DFT results

Compound & System & Functional & Remark & E$_{rel}$ of the parent crystal (reference: bulk monoclinic P21/c) [meV per cation] \\
\hline
a free-standing (010) film of 6 cation layers cut from non-polar orthorhombic (Pbcn) HfO2 & indexed on a 4.9 × 5.7 × 5.2 Å cell, with 1 H2O taken up on each face per 25 Å² cell & HSE06 on r2SCAN+rVV10 geometries & not checked against measurements & 65.5 \\
freestanding (100)-oriented tetragonal Hf$_{0.5}$Zr$_{0.5}$O$_2$ (P42/nmc) thin film with a thickness of 8 cation layers & indexed using lattice parameters 3.6, 3.6 and 5.2 Å, alternating planes of hafnium and zirconium, uptake of 1 NH$_3$ per 37 Å² cell on each face & r2SCAN+rVV10 & not checked against measurements & 94.5 \\